Calculated properties

With transition-state theory on rev-vdW-DF2//r²SCAN+rVV10, we obtain for the etch step (*Si)SiF3 + *Ge-F → *Si-*Ge + SiF4(g), where the two that stay were already bonded before the step (SiF4 leaving, with a neighbour's F; once the site has reacted with 2 F2) on Si0.5Ge0.5(100)-(2×1):F (one F per dimer atom) (at the Si that starts bonded to F at 1.56, F at 1.58, F at 1.60 and Si at 2.33 Å, whose 2.33 Å bond breaks, 1.22 nm² cell) (remark: r2SCAN+rVV10 missed its lab check on barriers; one random arrangement of the alloy) a base-10 logarithm of the rate constant k (s⁻¹) for crossing the activation barrier at 25 °C of -2.1, a base-10 logarithm of the rate constant k (s⁻¹) for crossing the activation barrier at 250 °C of 4.3 and a base-10 logarithm of the rate constant k (s⁻¹) for crossing the activation barrier at 600 °C of 7.6.
Calculations on SnSSe stacked AbC BaC on a HfSe2 layer, its Se side down and S side up (Se-Sn-S) (sites lettered from the bottom, anions in capitals, strained to a common lattice) with optB86b-vdW (remark: not checked against measurements; sensitive to the choice of valence shells) yield a total energy relative to the AbC AcB stacking of 14.35 meV per unit cell and a vertical separation between the closest atomic planes of neighboring layers of 3.141 Å.
With ωB97M-V/SMD//B3LYP-D4 with 12 explicit outer waters, we obtain for [Co(H2O)6]²⁺ + C9H6NO⁻ = [Co(C9H6NO)(H2O)4]⁺ + 2 H2O (aqueous) (ligand, in any protonation state: 8-hydroxyquinolinate) (remark: this method missed its lab check; the method's mean absolute error on like measurements is 2.5 log units) a base-10 logarithm of the binding constant K at 25 °C of 12.3 and a ΔG°_rxn(25 °C) of -70.5 kJ mol⁻¹.
Calculations on an Al vacancy near the interface of Al2O3 on Al0.25Ga0.75N(0001) (6.0 Å into the Al0.25Ga0.75N from interface 1, the Ga face, (0001), of Al0.25Ga0.75N against Al2O3, at a site bonded to 4 N) with HSE06 hybrid DFT (remark: one site in one model; this method missed its lab check) yield an optical (vertical) defect level for charge -2 → -3, referenced to the valence band edge of Al0.25Ga0.75N of 3.19 eV, an E_relax after vertical transition (-2 → -3) of 0.73 eV, an optical (vertical) defect level for charge -3 → -2, referenced to the valence band edge of Al0.25Ga0.75N of 1.88 eV, an E_relax after vertical transition (-3 → -2) of 0.59 eV and a 1D configuration coordinate offset ΔQ, charge states -2/-3 of 1.7 amu^½ Å.
Calculations on the band of the symmetric Ir-Si stretch of SiH bonded to three Ir (mixed with the bend of IrH bonded to 9 Ir and Si; 2 modes per cell) at the reacting site after the step SiH2Cl* → SiH2* + Cl* (earlier: SiH2Cl2 dissociates at its bond to Cl) on clean Ir(111) surface (1.0 nm² cell) with rev-vdW-DF2 (remark: one H had left the Si atom beforehand, which the equation doesn't show; the product may have lower forms) yield a mean length of the bonds involved in the stretch of 2.332 Å.
Calculations on the reaction 2 Ni(CH2CHCH2)Cp(g) + 7 Al(C2H5)3(g) → Ni2Al3(s) + 2 Al(CH2CHCH2)(C2H5)2(g) + 2 AlCp(g) + 17 C2H4(g) + 17/2 H2(g) with CCSD(T) with measured sublimation enthalpies and rev-vdW-DF2's formation energy of the solid yield a ΔHr at 298 K of 11.14 eV.
With HSE06 on r²SCAN geometries, we obtain for a Ga atom (bonded to 5 O; 3.87 Å from the defect) at an O vacancy holding one H (charge +1; as H on metal; the missing O was bonded to 2 In and 1 Zn; nearest metals In at 2.1 Å, Zn at 2.5 Å, Zn at 2.6 Å, In at 2.7 Å and Zn at 3.2 Å) in amorphous In-Ga-Zn oxide (In:Ga:Zn = 2:1:2) (remark: such values missed their lab check; a learned potential made the glass) a gallium-71 quadrupolar coupling C_Q of -19.2 MHz.
With optB86b-vdW on r²SCAN geometries, we obtain for Cd on N's site in Ti2N in P42/mnm (rich limits set by the pure elements or spontaneous vacancies, ignoring other compounds) (remark: not checked against measurements) a heat of solution of bulk cadmium at the Ti-rich limit of 5.18 eV and a heat of solution of bulk cadmium at the N-rich limit of 9.53 eV.